Simulation summary

Crystal  Space group  Case  Functional  Remark  Result
fcc Pb  -  at 1 GPa  r2SCAN+rVV10  -  DOS within ~0.2 eV of EF 0.466 states/eV per atom; average Fermi velocity 15.16 10⁵ m/s
antifluorite SnMg2  -  -  revPBE  doubtful  DOS within ~0.2 eV of EF 0.077 states/eV per atom
AuLuGe  P63mc  +1.5% biaxial strain parallel to (0001)  DFT (PBE)  doubtful  DOS within ~0.2 eV of EF 0.144 states/eV per atom
hcp Hf  P63/mmc  at 4 GPa  revPBE  -  DOS within ~0.2 eV of EF 0.769 states/eV per atom; average Fermi velocity 3.724 10⁵ m/s; polarization-averaged intraband plasma energy 4.188 eV; in-plane Drude plasma frequency 4.118 eV; intraband plasma energy for polarisation parallel to the c axis 4.323 eV; bulk resistivity × MFP, directional mean 13.90 10⁻¹⁶ Ω m²